{"compound": "nickel disilicide (NiSi2)", "space_group": "#225", "system": "phosphorus substitutional on silicon", "method": "r2SCAN", "remark": "not checked against measurements; the real crystal may never be dilute in its defects", "formation energy relative to that of P's most stable site (extreme Ni-rich limit, where a native defect costs no energy) [eV]": 0.00, "formation energy relative to that of P's most stable site (extreme Si-rich limit, where a native defect costs no energy) [eV]": 0.04, "formation energy relative to that of P's most stable site (chemical potentials midway between their two extremes) [eV]": 0.00}